compound, space group, method, remark, result
trigonal ScInAlN3, P-3m1, DFT (PBEsol), -, hole mass (harmonic mean over directions) 0.617 m_e; shear modulus (Hill average) 136.3 GPa; Young's modulus (Hill average) 337.1 GPa; elastic constant C11 407.6 GPa; elastic constant C12 130.0 GPa
triclinic ordered Si0.75Ge0.25SSe, P1, r2SCAN meta-GGA, doubtful, hole mass (harmonic mean over directions) 1.002 m_e
monoclinic ordered Cs0.5K0.5H2N, Pm, r2SCAN meta-GGA, doubtful, hole mass (harmonic mean over directions) 1.931 m_e
ScInN2, Pmmm, DFT-LDA, doubtful, hole mass (harmonic mean over directions) 0.543 m_e